- Lu₆PdIn₂ (P6̄2m), with the lattice vectors of Y₆PdIn₂: DFT-PBEsol calculated bandgap energy 0.0 eV
- Sc₄P₃S (Cmmm): r2SCAN+D3(BJ)-ATM DOS within ~0.2 eV of E_F 0.208 states/eV per atom